Simulation summary

## clean Si(001)-2×1, reaction GeH3C4H9(g) → GeH2C4H9* + H* (dissociative adsorption) at neighbouring atoms of two dimers in one row (bare Si and bare Si), 2.36 nm² cell
RPBE//r2SCAN+rVV10 results
remark: not checked against measurements
binding energy of the reactant to the surface (negative if bound): 0.12 eV

## Cl/Ge(001)-(2×1), Cl-covered everywhere but the reaction site, reaction C2H2(g) → C2H2* (addition to dangling bonds; one C atom bonds to each site) at the two atoms of one dimer (bare Ge and bare Ge), 2.56 nm² cell
HSE06-D3(BJ)//r2SCAN+rVV10 results
remark: not checked against measurements
E_ads of the unreacted molecule (negative = bound): -0.92 eV
E_rxn (product vs. separated reactants): -2.29 eV

## α-cristobalite SiO2(101) with 4.9 single silanols per nm², reaction O-Si(SiCl3)Cl2* + NH3 → O-SiCl2(NH2)* + SiHCl3 (co-reactant's ligand exchange; following O-H* + Si2Cl6 → O-Si(SiCl3)Cl2* + HCl; the grafted Si is bonded to one O of the surface; SiCl3 = trichlorosilyl), 1.63 nm² cell
HSE06-D3(BJ)//r2SCAN+rVV10 with a ωB97M-V cluster correction results
remark: not checked against measurements
binding energy of the reactant to the surface (negative if bound): -0.65 eV
reaction energy with reactants and products at infinite separation: -0.59 eV
ΔE_rxn from separated reactants to products still adsorbed on the surface: -1.17 eV
desorption energy E_des of the gaseous product: 0.58 eV

## chlorinated α-Al2O3(0001) surface: 5.1 terminal Cl per nm², 5.1 bridging OH per nm², reaction O-H* + ZrCl4 → O-ZrCl3* + HCl (first ligand exchange), 1.37 nm² cell
RPBE//r2SCAN+rVV10 results
remark: not checked against measurements
binding energy of the reactant to the surface (negative if bound): 0.92 eV
reaction energy with reactants and products at infinite separation: 2.83 eV
final-state energy with the by-product desorbed, referenced to the isolated reactants (best site found): 3.36 eV
ΔE_rxn from separated reactants to products still adsorbed on the surface: 3.91 eV

## β-Si3N4(0001) terminated with 6.0 NH2 and 6.0 NH groups per nm², reaction Fe(CO)5 → Fe(CO)4* + CO (neutral ligand's displacement), 1.50 nm² cell
HSE06-D3(BJ)//r2SCAN+rVV10 results
remark: not checked against measurements
E_ads of the unreacted molecule (negative = bound): -0.49 eV
energy of the separated products relative to the separated reactants: 0.42 eV
best-site reaction energy including product desorption, from separated reactants to separated products (best of the sites found): 0.26 eV
reaction energy to the adsorbed product state, referenced to the separated reactants, before desorption: 0.39 eV
E_des of the gaseous product: 0.03 eV

## chlorinated rutile TiO2(110) surface with 2.6 terminal and 2.6 bridging Cl atoms per nm², etch step *TiCl + HF(g) → *TiCl-F + H (on 1 O) (HF splitting its H-F bond), 1.15 nm² cell
ωB97M-V//r2SCAN+rVV10 results
remark: not checked against measurements; includes the strain of a crowded layer; sensitive to the slab's thickness
adsorption energy E_ads prior to reaction, with negative values for exothermic adsorption: -0.90 eV

## hydroxylated m-HfO2(-111), OH_t = 2.3 nm⁻² and OH_br = 2.3 nm⁻² (t = terminal, br = bridging), reaction O-H* + Sb(NMe2)3 → O-Sb(NMe2)2* + HNMe2 (first ligand exchange), 1.31 nm² cell
r2SCAN+rVV10 results
remark: not checked against measurements
E_ads of the unreacted molecule (negative = bound): -1.75 eV
energy of the separated products relative to the separated reactants: -1.78 eV
best-site reaction energy including product desorption, from separated reactants to separated products (best of the sites found): -2.32 eV
reaction energy to the adsorbed product state, referenced to the separated reactants, before desorption: -1.95 eV
E_des of the gaseous product: 0.17 eV

## otherwise clean 2×2 reconstruction of the InP(111)A face, reaction H2(g) + Cl* → H* + HCl(g) (exchange with a surface group; the molecule's H atom bonds to the surface group's Cl atom, and the rest of the molecule stays on the surface) at a surface In atom, a neighbouring P bears H, 1.80 nm² cell
rev-vdW-DF2//r2SCAN+rVV10 results
remark: not checked against measurements; that state lies past the path's highest saddle
E_ads of the unreacted molecule (negative = bound): -0.08 eV